Crystal  Space group  Method  Result
Ta₆Nb₃Te₂S₃  P2₁/m  r²SCAN+rVV10  volume 18.8 Å³ per atom
ScNb₄C₄(100) surface  I4/m  r2SCAN  electron work function 3.26 eV
UMg₃Ir₄  P4/mmm  r2SCAN  maximum magnetic moment on an individual atom 0.71 μ_B; magnetic polarization J 0.05 T; absolute DOS spin polarization at EF 28 %; energy gain of the FM state over the most stable alternative spin configuration 16 meV per magnetic atom
BiTiNbO₆  P1  r2SCAN  G 60 GPa; elastic modulus (E) 154 GPa
BaSmAl₄  F4̄3m  r2SCAN  ω_log (r2SCAN) 14.5 meV; r2SCAN London penetration depth λL in the clean limit 59 nm; clean-limit coherence length (r2SCAN) 485 nm; superconducting gap variation over the Fermi surface (r2SCAN) 28 %; electron–phonon coupling constant times mean square phonon energy in r2SCAN 177 meV²
SbAs₃Te₆(102̄) surface  P2₁/m  r²SCAN+rVV10  ionization energy 4.81 eV
GaAlN₂  P3m1  DD-RSH-CAM with spin-orbit coupling  calculated lowest direct band-to-band transition energy minus band gap in DD-RSH-CAM 0.00 eV
Ag2HgSiSeS3  Cm  r²SCAN+rVV10  bulk modulus B0 52 GPa
LuInO₃(111) surface  Ibca  r2SCAN  surface energy σ 1.05 J m-2
BiSe₂  C2/m  r²SCAN+D4  BTE-calculated LTC along the a axis at 300 K using r2SCAN 1.12 W/(m·K); component of the lattice thermal conductivity tensor along b at 300 K (DFT-r2SCAN, BTE) 2.06 W/(m·K); r2SCAN BTE lattice thermal conductivity along c at 300 K 0.78 W/(m·K); four-phonon scattering rate of heat-carrying phonons normalized to their total rate at 300 K (Boltzmann equation, r2SCAN functional) 11.5 %; mean free path above which phonons carry half of the heat at 300 K (Boltzmann transport, r²SCAN) 16.2 nm; average lattice thermal conductivity κL at 300 K without isotope scattering (Boltzmann transport equation, r2SCAN) 1.23 W/(m·K)
KPb₄S₅(201) surface  C2/m  r²SCAN+rVV10  electron work function 4.62 eV
In₄AsSe₃(001) surface  I4/mmm  r²SCAN+rVV10  surface energy σ 0.47 J m-2
A15 Mo₃Ge(110) surface  Pm3̄n  r2SCAN  surface energy σ 2.48 J m-2
K2SnSe3  P-1  Boltzmann equation in r²SCAN+rVV10  relative coherence contribution to the lattice thermal conductivity at 300 K (BTE, r2SCAN) 19.59 %; ratio of maximum to minimum directional lattice thermal conductivity at 300 K from the Boltzmann transport equation with the r2SCAN functional 1.71; worst-direction phonon thermal conductivity kph at 300 K (Boltzmann transport, r2SCAN) 0.47 W/(m·K); mean fractional phonon linewidth at T = 300 K from r²SCAN Boltzmann transport calculations 4.99 %; r2SCAN BTE lattice thermal conductivity at 300 K, averaged over x, y and z 0.62 W/(m·K)
BaMgF₄(010) surface  Cmc2₁  r²SCAN+rVV10  ionization energy 8.65 eV
AgInGeSe₄  I4̄  HSE06  κL along the highest-κL direction (BTE, HSE06, 300 K) 2.35 W/(m·K)